Simulation summary

r2SCAN run on amorphous In-Ga-Zn oxide (In:Ga:Zn = 1:1:2), In atom (bonded to 6 O; 3.59 Å from the defect) at interstitial H (charge -1; as H on metal; nearest metals Zn at 1.8 Å, In at 1.9 Å, Zn at 2.9 Å, Ga at 3.0 Å and Zn at 3.2 Å) (remark: not checked against measurements; a learned potential made the glass; usually not the lowest form at this charge; without the cell's charged background, about 0.2 eV higher per unit of positive charge; with the core hole its sign may differ) finished: initial-state contribution to the In 1s binding energy shift from the average over In atoms in the defect-free film = -0.19 eV, In 1s binding energy shift without final-state effects, relative to the same atom in the absence of the defect = -0.14 eV
r2SCAN run on amorphous In-Zn-O with In:Zn = 1:2, In atom (bonded to 5 O; to 6 O without the defect; 3.19 Å from the defect) at an O vacancy (charge 0; the missing O was bonded to 3 In and 1 Zn; nearest metals In at 1.2 Å, Zn at 2.1 Å, In at 2.3 Å, In at 3.1 Å and In at 3.2 Å) (remark: not checked against measurements; a learned potential made the glass; the structure isn't a minimum in HSE06; with the core hole its sign may differ) finished: initial-state contribution to the In 1s binding energy shift from the average over In atoms in the defect-free film = 0.01 eV, In 1s binding energy shift without final-state effects, relative to the same atom in the absence of the defect = -0.01 eV
r2SCAN run on non-crystalline InGaZnO4, In atom (bonded to 5 O and 1 H; to 5 O without the defect; 1.98 Å from the defect) at interstitial H (charge -1; as H on metal; nearest metals In at 1.9 Å, In at 2.0 Å, Ga at 3.2 Å, Ga at 3.3 Å and Ga at 3.4 Å) (remark: not checked against measurements; a learned potential made the glass; usually not the lowest form at this charge; includes a lasting rearrangement of the glass; without the cell's charged background, about 0.2 eV higher per unit of positive charge; with the core hole its sign may differ) finished: initial-state contribution to the In 1s binding energy shift from the average over In atoms in the defect-free film = 0.36 eV, In 1s binding energy shift without final-state effects, relative to the same atom in the absence of the defect = 0.21 eV
r2SCAN run on non-crystalline In2O3, In atom (neighbours O at 2.04, 2.06, 2.12, 2.19 and 2.43 Å; nearest metal In at 3.13 Å; 2.64 Å from the defect) at an O vacancy (charge +2; the missing O was bonded to 4 In; nearest metals In at 2.5 Å, In at 2.6 Å, In at 2.6 Å, In at 2.8 Å and In at 3.3 Å) (remark: not checked against measurements; a learned potential made the glass; without the cell's charged background, about 0.2 eV higher per unit of positive charge; with the core hole its sign may differ) finished: initial-state contribution to the In 1s binding energy shift from the average over In atoms in the defect-free film = 0.49 eV, In 1s binding energy shift without final-state effects, relative to the same atom in the absence of the defect = 0.57 eV